monoclinic Hf0.5Zr0.5O2, space group P21/c, with Ti substituted on 12.5% of the cation sublattice (εxx = εyy = -2% referred to the polar phase's (001) plane, this phase's own lowest-energy orientation, one SQS realization, Hf14Zr14Ti4O64) was studied in r2SCAN+rVV10, where its Bader charge of Ti (average) equals 2.35 e, its Bader charge of Hf (average) equals 2.71 e, its Bader charge of Zr (average) equals 2.67 e and its Bader charge of O (average) equals -1.33 e.